Calculations on a sheet of PtSe2 (+2.4% uniaxial strain in its plane, at right angles to a shortest lattice vector, other dimensions held) with GFN1-xTB (tight binding) yield a calculated band gap of 1.0 eV.